Calculated properties

HSE06 trap levels in multiphonon rate equations with Poisson's equation gives threefold F in HfO2, 4 nm on 1 nm of SiO2 with a dipole of +0.2 V a log10 threshold voltage drift (mV) of 0.0934.